First-principles data

Within transition-state theory on optB88-vdW//r²SCAN+rVV10, tetrakis(dimethylamido)hafnium adsorbed on a full inhibitor layer of trichloro(propyl)silane (bound by Si(nPr)Cl3 + H* → SiC3H7Cl2* + HCl; 2.5 per nm²), less one molecule per cell, on amorphous HfO2 with 6.7 OH per nm² (1.19 nm² cell, gas at 10 Pa) (remark: not checked against measurements; one patch of a glass that a learned potential made; with estimated vibrations) is found to have a log10 of the equilibrium fractional coverage by the intact molecule, ignoring reactions (250 °C) of -3.8. Within transition-state theory on r²SCAN+rVV10, MoOF4 adsorbed on a full inhibitor layer of (dimethylamino)trimethylsilane (bound by SiMe3(NMe2) + H* → SiC3H9* + C2H7N; 2.8 per nm²), less one molecule per cell, on a-SiO2 slab with 4.1 surface OH per nm² (1.45 nm² cell, gas at 10 Pa) (remark: not checked against measurements; one patch of a glass that a learned potential made; the slab has a lower form; with estimated vibrations) is found to have a log10 of the equilibrium fractional coverage by the intact molecule, ignoring reactions (400 °C) of -6.9. Within transition-state theory on r²SCAN+rVV10, aniline adsorbed on W(110), with half a layer of O in threefold hollows (2×1) (1.13 nm² cell, gas at 10 Pa) (remark: not checked against measurements) is found to have a log10 of the equilibrium fractional coverage by the intact molecule, ignoring reactions (250 °C) of -1.8. HfCl4 adsorbed on a full inhibitor layer of thiophene (bound by thiophene → C4H4S*; 2.5 per nm²) on Ru(0001) (clean surface) (1.57 nm² cell, gas at 10 Pa) was studied in transition-state theory on r²SCAN+rVV10 (remark: not checked against measurements; with estimated vibrations), where its log10 of the equilibrium fractional coverage by the intact molecule, ignoring reactions (250 °C) equals -3.0. Within transition-state theory on HSE06-D3(BJ)//r²SCAN+rVV10, HfI4 adsorbed on a full inhibitor layer of acetic acid (bound by AcOH + NH2* → C2H3O2* + NH3; 4.3 per nm²) on amorphous Si3N4 with 4.3 NH2 and 4.3 NH per nm² (1.16 nm² cell, gas at 10 Pa) (remark: not checked against measurements; one patch of a glass that a learned potential made; the slab has a lower form; with estimated vibrations) is found to have a log10 of the equilibrium fractional coverage by the intact molecule, ignoring reactions (250 °C) of -0.1. MoCl5 adsorbed on a full inhibitor layer of acetylacetone (enol) (bound by Hacac + OH* → C5H7O2* + H2O; 2.8 per nm²), less one molecule per cell, on model native oxide of Cu: Cu2O(100), bridging OH coverage 5.6 per nm² (1.43 nm² cell, gas at 10 Pa) was studied in transition-state theory on HSE06-D3(BJ)//r²SCAN+rVV10 (remark: not checked against measurements; with estimated vibrations), where its log10 of the equilibrium fractional coverage by the intact molecule, ignoring reactions (400 °C) equals 0.0. MoOF4 adsorbed on a full inhibitor layer of butanethiol (bound by BuSH → C4H9S* + ½ H2; 5.9 per nm²) on Mo(110) (clean surface) (1.54 nm² cell, gas at 10 Pa) was studied in transition-state theory on r²SCAN+rVV10 (remark: not checked against measurements; it binds more strongly between the inhibitors; rates may be too high at low temperature; the adsorbed precursor is ionized, so this holds only at about one per cell; with estimated vibrations), where its log10 of the equilibrium fractional coverage by the intact molecule, ignoring reactions (400 °C) equals -3.3. Within transition-state theory on rev-vdW-DF2//r²SCAN+rVV10, H2 adsorbed on a full inhibitor layer of CF3COOH (bound by CF3COOH + OH* → C2O2F3* + H2O; 3.6 per nm²) on a-Al2O3 slab with 7.2 surface OH per nm² (1.11 nm² cell, gas at 10 Pa) (remark: r2SCAN+rVV10 missed its lab check on layers' densities and losses; one patch of a glass that a learned potential made; the slab has a lower form) is found to have a log10 of the equilibrium fractional coverage by the intact molecule, ignoring reactions (250 °C) of -8.2. Within transition-state theory on rev-vdW-DF2//r²SCAN+rVV10, pentanenitrile adsorbed on clean TiN (100) facet (1.16 nm² cell, gas at 10 Pa) (remark: not checked against measurements) is found to have a log10 of the equilibrium fractional coverage by the intact molecule, ignoring reactions (250 °C) of -5.2. Tricarbonyl(trimethylenemethane)ruthenium adsorbed on a full inhibitor layer of butanethiol (bound by BuSH + OH* → C4H9S* + H2O; 3.1 per nm²), less one molecule per cell, on a-Ta2O5 slab with 4.7 surface OH per nm² (1.27 nm² cell, gas at 10 Pa) was studied in transition-state theory on rev-vdW-DF2//r²SCAN+rVV10 (remark: not checked against measurements; one patch of a glass that a learned potential made; the slab has a lower form; with estimated vibrations), where its log10 of the equilibrium fractional coverage by the intact molecule, ignoring reactions (250 °C) equals -5.8. TiCl4 adsorbed on a-TiO2 slab with 4.1 surface OH per nm² (1.46 nm² cell, gas at 10 Pa) was studied in transition-state theory on optB88-vdW//r²SCAN+rVV10 (remark: not checked against measurements; one patch of a glass that a learned potential made; the adsorbed molecule has a nearly broken bond), where its log10 of the equilibrium fractional coverage by the intact molecule, ignoring reactions (250 °C) equals -0.9. MoO2Cl2 adsorbed on a full inhibitor layer of acetylacetone (enol) (bound by Hacac → C5H7O2* + H*; 2.6 per nm²) on bare C54 TiSi2(001) surface (1.57 nm² cell, gas at 10 Pa) was studied in transition-state theory on optB88-vdW//r²SCAN+rVV10 (remark: not checked against measurements; the adsorbed precursor is ionized, so this holds only at about one per cell; the slab has a lower form; with estimated vibrations), where its log10 of the equilibrium fractional coverage by the intact molecule, ignoring reactions (400 °C) equals -5.1. HfCl4 adsorbed on a full inhibitor layer of 1,3-dimethylimidazol-2-ylidene (bound by IMe → C5H7N2* + ½ H2; 3.4 per nm²), less one molecule per cell, on Cu(111) (clean surface) (1.48 nm² cell, gas at 10 Pa) was studied in transition-state theory on optB88-vdW//r²SCAN+rVV10 (remark: not checked against measurements; with estimated vibrations), where its log10 of the equilibrium fractional coverage by the intact molecule, ignoring reactions (250 °C) equals -5.0. Within transition-state theory on r²SCAN+rVV10, tricarbonyl(2,3-dimethylbutadiene)ruthenium adsorbed on Pt(111) (clean surface) (1.07 nm² cell, gas at 10 Pa) (remark: its electronic state is in doubt; the adsorbed molecule has a nearly broken bond) is found to have a log10 of the equilibrium fractional coverage by the intact molecule, ignoring reactions (250 °C) of 0.0. Ge2H6 adsorbed on adsorbate-free Si0.5Ge0.5(100) with p(2×2) dimer buckling (1.22 nm² cell, gas at 10 Pa) was studied in transition-state theory on optB88-vdW//r²SCAN+rVV10 (remark: not checked against measurements; one random arrangement of the alloy), where its log10 of the equilibrium fractional coverage by the intact molecule, ignoring reactions (250 °C) equals -6.0. Within transition-state theory on HSE06-D3(BJ)//r²SCAN+rVV10, PH3 adsorbed on Si(100)-(2×1):H with one H per dimer atom (1.18 nm² cell, gas at 10 Pa) (remark: not checked against measurements) is found to have a log10 of the equilibrium fractional coverage by the intact molecule, ignoring reactions (250 °C) of -7.8. Within transition-state theory on optB88-vdW//r²SCAN+rVV10, RuO4 adsorbed on amorphous MoO3 with 4.1 OH/nm² (model of the native oxide on Mo) (1.46 nm² cell, gas at 10 Pa) (remark: not checked against measurements; one patch of a glass that a learned potential made) is found to have a log10 of the equilibrium fractional coverage by the intact molecule, ignoring reactions (250 °C) of -7.2. Bis(cyclopentadienyl)dihydridomolybdenum adsorbed on AlN(0001) with 75% of the surface Al atoms bearing NH2 and 25% bearing NH3 (1.00 nm² cell, gas at 10 Pa) was studied in transition-state theory on optB88-vdW//r²SCAN+rVV10 (remark: not checked against measurements; the polar slab has an unscreened field), where its log10 of the equilibrium fractional coverage by the intact molecule, ignoring reactions (250 °C) equals -6.1. Dicarbonyl(cyclopentadienyl)(ethyl)ruthenium adsorbed on hydroxylated monoclinic ZrO2 (-111) surface with a bridging OH density of 4.5 nm⁻² (1.33 nm² cell, gas at 10 Pa) was studied in transition-state theory on HSE06-D3(BJ)//r²SCAN+rVV10 (remark: not checked against measurements), where its log10 of the equilibrium fractional coverage by the intact molecule, ignoring reactions (250 °C) equals -5.5. Within transition-state theory on optB88-vdW//r²SCAN+rVV10, tetrakis(dimethylamido)hafnium adsorbed on a full inhibitor layer of butanethiol (bound by BuSH + OH* → C4H9S* + H2O; 5.2 per nm²) on amorphous InGaZnO4 with 6.9 OH per nm² (1.16 nm² cell, gas at 10 Pa) (remark: not checked against measurements; one patch of a glass that a learned potential made; the slab has a lower form; with estimated vibrations) is found to have a log10 of the equilibrium fractional coverage by the intact molecule, ignoring reactions (250 °C) of -6.2.